Simulation summary

According to RPBE//r2SCAN+rVV10, the removal of one surface atom as NH3(g) on amorphous Si2N2O with 1.7 NH2, 3.4 OH and 3.4 NH per nm², after adsorbing 0.8 HF per nm² (1.18 nm² cell) (remark: not checked against measurements; a rebuilt layer, which a real surface needn't reach; an upper bound; one patch of a glass that a learned potential made; the starting surface has a lower form) has a lowest removal energy found among the sites, with any ligands supplied by the surface of 3.83 eV.
At the HSE06 hybrid DFT level, the carbon–gallium complex (C(As)–Ga(As)) in ZB GaAs (charge 0, spin 1/2, about Cs symmetry, nucleus: Ga with 3 Ga at 2.38 to 2.52 Å, part of the defect and with the most spin) (remark: probably depends on the cell's size) shows a local spin population from Voronoi analysis of 0.243 electrons, a PAW-sphere s spin population of the atom of -0.003 electrons, a site-projected net spin of p character (PAW sphere) of 0.209 electrons and an atomic d spin population ρ_d (PAW sphere) of 0.010 electrons.
According to transition-state theory on RPBE//r2SCAN+rVV10, the etch step *OH + *OH → *O + H2O(g) (H2O forming from OH and a neighbouring OH; once the site has reacted with 2 HF) on clean monoclinic WO3(001) surface (1.08 nm² cell) (remark: not checked against measurements; the initial surface may have a lower form; the products lie above the transition state) has a log10[k(25 °C)/s⁻¹] for crossing the barrier of 1.2, a log10[k(250 °C)/s⁻¹] for crossing the barrier of 6.3 and a log10[k(600 °C)/s⁻¹] for crossing the barrier of 9.0.
According to DFT (PBEsol), MgAl2O4 (Fd-3m) (spinel structure, in tension along [100], other stresses relaxed) (remark: not checked against measurements; in r2SCAN an instability sets in before the peak) has an engineering tensile strain at peak stress of 22.5 %.
At the RPBE on r2SCAN geometries level, lithium diffusion by exchange with a vacancy in Ni2Si (Pnma, no. 62) (on Ni's site, paired with a vacancy of Ni, axes b < a < c) (remark: not checked against measurements; activation energies built on it missed their lab check) shows a diffusion barrier along [010] of 1.22 eV, an upper limit of the migration energy within the (001) plane of 1.29 eV, an upper limit on the migration energy for diffusion in all three dimensions of 1.43 eV and an energy of the highest solute–vacancy exchange transition state above the lowest-energy solute–vacancy pair of 1.22 eV.
At the PBE0-D3(BJ)//ωB97X-D3(BJ) level, the reactant-complex minimum on the gas-phase potential energy surface for the protolysis MoI4 + (CH3)3CNH2 → Mo((CH3)3CNH)I3 + HI (triplet) (remark: not checked against measurements) shows an enthalpy at 298 K with respect to the infinitely separated reactants of -87.1 kJ mol⁻¹.
At the r2SCAN ΔSCF on r2SCAN+rVV10 geometries level, a Cl atom (in AlCl2; bonded to Al; one of 2 alike) of the adsorbed product of the step O-H* + AlCl3 → O-AlCl2* + HCl on germanium (100) surface (2×1) whose dimers each carry one hydrogen atom and one OH group, with all the groups on the same side of the row (coverage 0.78 per nm²) (remark: its lab check passed, but had no case like this; the product may have lower forms) shows a Cl 2p3/2 binding energy (referenced to the vacuum level of the adsorbate-free surface, calibrated to one measured line) of 203.67 eV.
At the r2SCAN meta-GGA level, H_i in a-In-Sn-Zn-O (In:Sn:Zn = 4:1:1) (150-atom sample no. 3, Fermi level at the conduction band minimum, against ½H2) (remark: a learned potential made the glass; the activation energy is too high, to judge by measurements on In-Ga-Zn oxides) shows a ΔE_f(min) + ΔE_m(long-range) for charge state +1 of -0.53 eV.
At the r2SCAN meta-GGA level, the carbon–rhenium complex (C(S)–Re(Mo)) in 2H-MoS2 (2H polytype, at the measured lattice, charge -1, Cs symmetry, atom: the defect's C, with 1 Re and 2 Mo as neighbours) shows a highest single-atom vibrational wavenumber with all other atoms frozen of 619 cm-1, a middle principal Einstein frequency of the atom with the rest of the lattice held fixed of 585 cm-1 and a single-atom vibrational frequency in the softest direction with all other atoms frozen of 563 cm-1.
At the r2SCAN+rVV10 level, the band of the Mo-O stretch of OH bonded to two La and Mo (one mode per cell) at the reacting site after the step O-H* + MoO2Cl2 → O-MoO2Cl* + HCl on hydroxylated hexagonal La2O3(0001), with 10.0 OH per nm² (1.2 nm² cell) (remark: one of several forms of this termination; the product may have lower forms) shows a mean length of the bonds involved in the stretch of 2.077 Å, a Cartesian interatomic force constant along the bond of 7.9 eV/Å² and a share of the assigned vibration in the band of 69 %.
According to rev-vdW-DF2, an ordered monolayer of the alkyne C6H10 (Si-H* + R-C≡CH → Si-CH=CHR*, R = butyl) on Si(110), with one H on each top Si atom (remark: this kind of calculation missed its lab check) has a most favorable packing density by energy per molecule (3.19 or 4.79) of 3.19 molecules/nm².
At the r2SCAN-D4/SMD//B3LYP-D4 level, the aqueous-phase HCl attack that cleaves the Zr–O bond of the Zr-silicate model cluster ZrF3-OSi(OH)3 (3 further explicit waters, etchant at 1 mol/L, its parts already together, a path on which the metal first binds the new group) (remark: this method missed its lab check; the change with temperature is unreliable; the metal has fewer neighbors than in many solids, so may react far more easily than its film; the metal may hold too few waters; ωB97M-V's barriers on metals are below measured ones; forms with a further bridge, which can be much lower, were left out) shows a per-bond log10 TST rate (rate in s⁻¹) for 1 M preassociated etchant at T = 80 °C of 6.6.
According to BEEF-vdW on rev-vdW-DF2 geometries, an ordered monolayer of C6H6O (R-OH → RO* + ½ H2, R = phenyl) on bare Ag(111) (4.63 molecules per nm², 2 per cell) (remark: not checked against measurements) has an average reaction energy per adsorbate (uncoated surface and gas as reference, negative = favourable) of 0.08 eV and a Φ_bare of 4.65 eV.
According to r2SCAN meta-GGA, V_P near the Al2O3/InP(001) interface with In termination (1.9 Å into the InP from interface 2, the lower cation-terminated (001) face of InP against Al2O3, at a site bonded to 4 In) (remark: one site in one model; includes a wider rearrangement of the stack; the same calculation in HSE06 missed its lab check) has an effective correlation energy U (negative for negative-U behavior), charge state -1 of -0.25 eV.
According to r2SCAN+rVV10, the reaction Si-CH3 + HBr → Si-Br + CH4 of one molecule with one Si-CH3 bond in hydrogenated a-SiC containing 42 atom % H (Si40C44H60 supercell) (at one 1.87 Å bond picked for a low transition state, with the attacked Si bonded to 1 H and 3 C, and the leaving C to 3 H and 1 Si at angles of 107°, 112° and 114° to the bond, in the product) (remark: the glass is a bond-switching model) has a Si–Br distance (attacked atom to the molecule's Br) of 2.26 Å.
At the harmonic transition-state theory on rev-vdW-DF2 level, the reaction Rh(acac)(cod)* → Rh(cyclo[CH2CH2CHCHCH2CHCHCH])(acac)* + H* on Rh(211) precovered with 11.2 B per nm² (1.78 nm² cell, acac: acetylacetonate, cod: 1,5-cyclooctadiene) (remark: this method missed its lab check on clean surfaces' barriers; the surface itself rearranges; the barrier may be far too high, as the path may not begin at the reactant's lowest pose; may be too fast, as any rise to the separated fragments isn't counted) shows a log10 of the forward rate constant in s⁻¹ at 200 °C of 5.2, a log10 of the forward rate constant in s⁻¹ at 300 °C of 6.6 and a log10 of the forward rate constant in s⁻¹ at 400 °C of 7.5.
According to r2SCAN meta-GGA, niobium interstitial migration in Pd2Si (P-62m, no. 189) has a net Bader charge of the Nb atom in the transition state of 1.23 e, a Nb magnetic moment at the saddle point of 0 μ_B, a relaxation volume ΔV_rel at the transition state of 31.4 Å^3, a nearest niobium-silicon distance at the transition state of 2.45 Å and a nearest niobium-palladium distance at the transition state of 2.49 Å.
According to DD-PBE0 on HSE06 geometries, N on O's site in bixbyite In2O3 (Ia-3) (charge +2, spin 1/2, about C1 symmetry, nucleus: In with 5 O at 2.14 to 2.19 Å and 1 N at 2.29 Å, 2.29 Å from the atom with the most spin) (remark: the isotropic part lacks core polarization) has an isotropic part of the ¹¹⁵In hyperfine interaction of -102 MHz and an anisotropic ¹¹⁵In hyperfine interaction constant b (A∥ = a + 2b) of 2.53 MHz.
According to rev-vdW-DF2, the band of the O-H stretch of weakly hydrogen-bonded OH bonded to Si (the lower in wavenumber of 2 such; one mode per cell) at the reacting site after the step O-SiMe3* + MoO2Cl2 → O-MoO2Cl* + SiMe3Cl (earlier: SiMe3(NMe2) binds at O-H and loses NMe2 as HNMe2) on (101) surface of α-cristobalite SiO2 with 4.9 Q³ silanols/nm² (1.6 nm² cell) (remark: not checked against measurements; the product may have lower forms) has an infrared intensity I_⊥ (per cell, field perpendicular to the surface plane) of 2.6 km/mol.
According to LAK with a full core hole on r2SCAN geometries, an O atom (of a hydroxyl; neighbours Zn at 2.04 Å (which has 5 O), In at 2.22 Å (6 O); H at 0.972 Å; 0.97 Å from the defect) at interstitial H (charge +1; as a hydroxyl; nearest metals Zn at 2.5 Å, Ga at 2.6 Å, In at 2.6 Å, Zn at 2.9 Å and In at 3.1 Å) in amorphous phase of InGaZnO4 (270 K/ps quench) (1 eV broadening, energy scale calibrated to ZnO's measured peak) (remark: such values missed their lab check; a learned potential made the glass) has an E_onset (O K-edge, σ = 0.25 Mb) of 533.01 eV, a centroid energy of the O K-edge absorption spectrum between 528 and 548 eV of 538.99 eV, an E_peak (O K-edge XAS, peak 1 of 2) of 535.6 eV and an O K-edge NEXAFS peak energy (2nd peak out of 2) of 537.8 eV.
According to r2SCAN+rVV10, the reaction O-H* + NiCp2 → O-Ni(C5H5)* + CpH (first ligand exchange) on hydroxylated monoclinic HfO2(-111) with 2.3 terminal and 2.3 bridging OH/nm² (1.31 nm² cell) (remark: a structure isn't fully relaxed) has a ZPE correction to the reaction energy, separated reactants → separated products of -0.02 eV.
According to r2SCAN+rVV10, NF3 adsorbate on a clean Cu2O(111) substrate (coverage 0.81 per nm², intact) (remark: at best metastable, as a reacted form is lower in r2SCAN+rVV10) has a shortest N-Cu bond length between adsorbate and surface of 1.92 Å and a maximum adsorption-induced F–N bond length change of 0.006 Å.
According to HSE06 hybrid DFT, the tungsten–vacancy complex (W(Hf)–Va(Zr)) in HfZrO4 (Pc, no. 7) (polar orthorhombic phase, Hf and Zr in alternate (001) planes, charge -3, spin 1/2, about C1 symmetry, nucleus: Hf with 7 O at 1.98 to 2.36 Å, 3.74 Å from the atom with the most spin) (remark: hardly checked against measurements for such a metal; the isotropic part lacks core polarization) has a ¹⁷⁷Hf isotropic hyperfine parameter a_iso of 3.52 MHz and a ¹⁷⁷Hf dipolar HFC A_dip (A∥ = A_iso + 2A_dip) of 0.46 MHz.
At the r2SCAN ΔSCF on r2SCAN+rVV10 geometries level, a Si atom (in Cl5Si2; bonded to 3 Cl and Si) of reacted Si2Cl6 (split into Cl5Si2 (on Ge) and Cl (on Si)) on Si0.5Ge0.5(100)-p(2×2) (clean, asymmetric-dimer model) (coverage 0.82 per nm²) (remark: its lab check passed, but had no case like this; one random arrangement of the alloy; other products may be lower) shows a Si 2p3/2 binding energy (referenced to the vacuum level of the adsorbate-free surface, calibrated to one measured line) of 107.81 eV, a Si 2p3/2 binding energy shift relative to the substrate peak of 3.60 eV, a Si 2p3/2 initial-state shift vs. the substrate line of 2.51 eV and a Si 2p3/2 final-state shift vs. the substrate line of 1.09 eV.
According to optB88-vdW//rev-vdW-DF2, the reaction CH3CH2I* → CH2CH2I* + H* on Ru(0001) precovered with 1.9 chd per nm² (1.59 nm² cell, chd: 1,3-cyclohexadiene) (remark: the same calculation in rev-vdW-DF2 missed its lab check on clean surfaces' barriers; only an estimate, as no saddle converged; a reactant or product has no intact minimum; the clean surface's cell may differ in width; the clean surface's value is doubtful; further bonds break past the saddle) has a transition-state energy relative to that on the clean surface, both referenced to the gas phase of 1.09 eV.
At the rev-vdW-DF2 level, the reaction Ta(NH3)(Cp)* → Ta(NH2)(Cp)* + H* on N-terminated ε-TaN(10-11) (remark: the barrier may be far too high, as the path may not begin at the reactant's lowest pose) shows a d_TS(N-H), breaking bond of 1.42 Å, a TS imaginary mode frequency with a frozen slab (absolute value) of 1132 cm-1, a net QTAIM charge on the adsorbate in the transition state of 0.35 e and a zero-point vibrational energy correction to the forward reaction barrier of -0.15 eV.
At the LAK on r2SCAN geometries level, an O atom (bonded to 2 In and 2 Zn; 3.73 Å from the defect) at an O vacancy holding two H (charge +2; as one H on metal and a hydroxyl; the missing O was bonded to 2 In and 2 Zn; nearest metals In at 2.1 Å, Zn at 2.1 Å, Zn at 2.4 Å, In at 2.8 Å and Zn at 3.0 Å) in non-crystalline In-Zn oxide of metal composition In:Zn = 1:2 (remark: such values missed their lab check; a learned potential made the glass) shows a NQCC C_Q for ¹⁷O of 2.42 MHz.
According to LC-ωPBE-D3(BJ)/SMD//B3LYP-D4, the Si-Si bond of the silicon cluster model SiH3-SiH3 undergoing oxidation by H2O2 in aqueous solution (6 further explicit waters, etchant at 1 mol/L, multistep oxidation) (remark: this method missed its lab check; the change with temperature is unreliable) has a common logarithm of the transition-state theory (TST) rate per bond per second in 1 molar etchant at 80 °C of -11.1.
According to r2SCAN meta-GGA, an H atom (of a hydroxyl; nearest O at 1.016 and 2.77 Å; its O has Zn at 2.10 Å (which has 4 O), In at 2.15 Å (5 O), In at 2.23 Å (5 O); H at 1.260 Å) at two interstitial H from a split H2 (charge 0; as one H on metal and a hydroxyl; the metals nearest to either H are Zn at 1.8 Å, In at 2.0 Å, Zn at 2.5 Å, In at 2.6 Å and In at 2.6 Å) in amorphous In-Zn oxide (In:Zn = 2:1) (remark: such values missed their lab check, which had only other elements; a learned potential made the glass) has a C_Q(²H) of 0.173 MHz and a η_Q of 0.05.
According to PBEsol at r2SCAN's lattice, the aluminum–nitrogen complex (Al(Zr)–N(O)) in monoclinic ZrO2 (P21/c, no. 14) (charge +2, at a 3-fold site of O, C1 symmetry, local vibrational mode: the only one) (remark: its lab check passed, but had no case like this) has a harmonic vibrational wavenumber of 977 cm-1.
According to r2SCAN+rVV10//rev-vdW-DF2, Si2Cl6 on silicon-terminated CoSi2(111) with a pre-existing 1,4-diisopropyl-1,4-diazabutadiene (iPr-DAD) coverage of 0.7 per nm² (1.49 nm² cell, iPr-dad: 1,4-diisopropyl-1,4-diazabutadiene) (remark: the same calculation in rev-vdW-DF2 missed its lab check on clean surfaces) has an adsorption energy, with more negative values meaning stronger binding of -0.70 eV.
At the r2SCAN+rVV10 level, the reaction Si-H + NH3 → Si-NH2 + H2 of one molecule with one Si-H bond in amorphous hydrogenated silicon with 10 at.% hydrogen content (simulated as H12Si108) (at one 1.5 Å bond picked for a low transition state, with the attacked Si bonded to H at 1.50, Si at 2.35, Si at 2.36 and Si at 2.38 Å, and the leaving H to 1 Si, in the product) (remark: a learned potential made the glass) shows a Si–N distance (attacked atom to the molecule's N) of 1.73 Å.